Calculated properties

| Crystal | Space group | Case | Functional | γ_surf [J/m^2] |
|---|---|---|---|---|
| Ba3SnO4 | Pmn21 | (100) surface | r²SCAN | 0.36 |